Calculated properties

Calculations on Cd3MgSe6Zn2 (P3m1) (+2.4% equibiaxial strain in (11-20), other strain components zero) with HSE yield a lowest optical phonon at the zone centre (negative if imaginary) of 25.61 cm⁻¹.

Calculations on Au2V3 (I4/mmm) with r²SCAN yield a lattice constant a of 3.071 Å, a lattice constant c of 15.74 Å, a density of 12.23 g/cm³ and a mean distance to the nearest neighbour of 2.616 Å.

With HSE, we obtain for Al2SiZr (I4/mmm) a density of states within about 0.2 eV of the Fermi level of 0.304 states/eV per atom and a mean Fermi velocity of 7.028 10⁵ m/s.

Experiment gives unstrained SnZr3 (A15, Pm-3n) a band gap of 0 eV (a metal, no gap). Calculations on SnZr3 (Cmcm) (using the Ti3Sn cell parameters) with r²SCAN yield a calculated band gap of 0.00 eV.

With PET-OMat-S (machine-learned potential), we obtain for AlBaSrZn (R3m) a shear modulus (Hill average) of 6.43 GPa, a Young's modulus (Hill average) of 17.48 GPa, an elastic constant C11 of 35.02 GPa, an elastic constant C12 of 23.22 GPa, an elastic constant C13 of 12.74 GPa and an elastic constant C33 of 25.64 GPa.

With SOGGA11, we obtain for O3PdSr (C2/m) a mean electronic relative permittivity of 5.301 and a long-wavelength refractive index (mean over directions) of 2.302.

With r²SCANh, we obtain for AlBN2 (Pmc21) (+0.5% (001) biaxial strain) a calculated band gap of 5.46 eV.

Calculations on BiNi6V (P4/mmm) (-3% (001) biaxial strain) with GGA-PBEsol yield a lowest optical phonon at the zone centre (negative if imaginary) of -59.73 cm⁻¹.

Calculations on Bi2CaO6Sn (R3) (+1% [11-20] uniaxial strain, lateral dimensions fixed) with r²SCAN yield a mean distance to the nearest neighbour of 2.139 Å, a shortest distance from Bi to its first shell of neighbours of 2.224 Å and a longest distance from Bi to its first shell of neighbours of 2.658 Å.

Calculations on Cd5Hg2S6Se (Imm2) with GGA-PBEsol yield a lowest optical phonon at the zone centre (negative if imaginary) of 20.62 cm⁻¹.

Calculations on HLuTe (P-6m2) with GGA-PBEsol yield a bulk modulus of 80 GPa.

With GGA-PBEsol, we obtain for GaNiPd2 (P4/mmm) a volume of 13.3 Å³ per atom.